Simulation summary

Crystal  Space group  System  Functional  Remark  Result
InP(110) (bare)  -  band of the P-Si stretch of Si bonded to three C and P (one mode per cell) at the reacting site after the step SiMe3(NMe2) → SiMe3* + NMe2*, cell area 1.5 nm²  rev-vdW-DF2  not checked against measurements; the product may have lower forms  infrared intensity (per cell, field normal to the surface) 7.4 km/mol
CH3 adsorbed on (111)-oriented, Al/Sc-terminated Al3Sc after prior adsorption of 8.6 Cl atoms per nm²  -  surface cell area 1.16 nm²  rev-vdW-DF2  this method missed its lab check on clean surfaces  adsorption energy (negative if bound) -1.95 eV; change in adsorption energy from the clean surface (positive if weaker) 0.22 eV
elemental silicon-I  -  B_Si–Se_Si complex, M_tot = 0 μ_B at q = +1, M_tot = 1 μ_B at q = 0  DD-r2SCAN  -  transition level above valence band (+1/0) 0.80 eV; transition level below conduction band (+1/0) 0.35 eV
Al2Sc  Fd-3m, #227  freestanding (110) thin film (t = 1.16 nm), 9-atomic-layer slab with two Al-terminated surfaces  PBEsol on rescaled r2SCAN geometries  this method missed its lab check on elements' work functions  work function 4.37 eV
rock salt magnesium monoxide  -  Zn_Mg, charge +1, spin 1/2, about D2h symmetry, nucleus: Zn with 6 O at 2.02 to 2.13 Å, part of the defect, 2.02 Å from the atom with the most spin  DD-PBE0 on HSE06 geometries  the isotropic part lacks core polarization  isotropic ⁶⁷Zn hyperfine coupling a -94.4 MHz; axial ⁶⁷Zn hyperfine coupling b (A∥ = a + 2b) 14.8 MHz
SiH3SiH2 adsorbate on the Si termination of NbSi2(10-12) with an existing CH3 adlayer (7.8 CH3 nm⁻²)  -  surface cell area 1.53 nm²  optB88-vdW//rev-vdW-DF2  the same calculation in rev-vdW-DF2 missed its lab check on clean surfaces; the surface itself rearranges; the layer rearranges into a higher form than its reference, and a lower one may exist; an adsorbed state may be short-lived; may include a further rebuilding of the surface; the clean surface was searched harder than the layer  change in adsorption energy from the clean surface (positive if weaker) 0.80 eV
amorphous 1:1:2 indium-gallium-zinc oxide  -  Zn atom (bonded to 4 O; 3.79 Å from the defect) at an O vacancy (charge +2; the missing O was bonded to 1 In and 2 Ga; nearest metals Ga at 1.8 Å, In at 2.4 Å, Ga at 2.7 Å, Ga at 3.2 Å and In at 3.6 Å)  r²SCAN  such values missed their lab check; a learned potential made the glass  quadrupole coupling C_Q of ⁶⁷Zn 39.6 MHz; field-gradient asymmetry η 0.67
the reaction Mo(PhEt)2* → Mo(PhEt)* + PhEt* on Mo(110) precovered with 9.1 O per nm²  -  1.75 nm² cell, PhEt: ethylbenzene  harmonic transition-state theory on r2SCAN+rVV10//rev-vdW-DF2  the same calculation in rev-vdW-DF2 missed its lab check on clean surfaces' barriers; includes a transfer of charge that depends on the cell, and is probably overstated; the path may rise further; only an estimate, as no saddle converged; may be too fast, as any rise to the separated fragments isn't counted  log10 of the forward rate constant in s⁻¹ (200 °C) 5.6; log10 of the forward rate constant in s⁻¹ (300 °C) 6.8; log10 of the forward rate constant in s⁻¹ (400 °C) 7.7
reaction Ni(EtCp)2* → Ni(EtCp)* + (EtCp)* on Al/Ni-terminated NiAl(110) precovered with 7.3 CH3 per nm²  -  surface cell area 1.64 nm²  r2SCAN+rVV10//rev-vdW-DF2  the same calculation in rev-vdW-DF2 missed its lab check on clean surfaces' barriers; the barrier may be too high, as the path starts above the reactants' lowest state; a lower path, on which other bonds change too, may exist  activation barrier from the adsorbed reactant 2.67 eV; energy of the transition state relative to the gas-phase reactant 1.82 eV
cubic boron monoarsenide  F-43m, #216  Mn interstitial migration, path: the lowest for long-range travel, charge +1  HSE06  not checked against measurements  lowest principal value of the saddle's elastic dipole less the ground state's orientation average (positive if it expands the crystal) -4.3 eV; middle principal value of the saddle's elastic dipole less the ground state's orientation average (positive if it expands the crystal) 3.4 eV; highest principal value of the saddle's elastic dipole less the ground state's orientation average (positive if it expands the crystal) 15.1 eV
product complex of the gas-phase ligand exchange Ti(CH3)2Cp2 + BH3 → TiH(CH3)Cp2 + BH2CH3  -  singlet state  ωB97M-V//ωB97X-D3(BJ)  not checked against measurements  enthalpy at 298 K relative to the separated reactants -168.1 kJ/mol
bare AlN (11-20) surface  -  reaction GaCl3(g) → GaCl2* + Cl* (dissociative adsorption; GaCl2 goes to the Al atom and Cl to the N atom) at two bonded surface atoms (bare Al and bare N), 1.07 nm² supercell  rev-vdW-DF2//r2SCAN+rVV10  r2SCAN+rVV10 missed its lab check on barriers  activation barrier (from the adsorbed state) 2.47 eV; transition-state energy (relative to the separated reactants) -0.76 eV